Simulation summary

At the r2SCAN+rVV10 level, a Si atom (in Cl2Si; bonded to 2 Cl, and to 3 Co of the surface) of reacted SiHCl3 (split into Cl2Si (on Co), H (on Co) and Cl (on Co)) on bare (0001)-oriented cobalt surface (surface coverage 1.19 nm⁻²) (remark: other products may be lower) shows a shortest Si–Cl bond of 2.05 angstrom, a maximum bond distance r<sub>max</sub>(Si–Cl) of 2.17 angstrom, a minimum Si–Co bond distance to the substrate of 2.19 angstrom, a largest Si(adsorbate)–Co(surface) bond distance of 2.52 angstrom and a vertical distance above the highest heavy atom of the adsorbate-free surface of 1.8 angstrom.